Task: estimate the r²SCAN result for CaNi2Zn3 in #191.
Answer: atomic volume 15.4 Å³ per atom